Calculated properties

## K3CaHP2O8 (C2/m)
r2SCAN results
E_f: -2.55 eV per atom

## K2PtAu3 (R-3m)
r2SCAN results
E_f: -0.33 eV per atom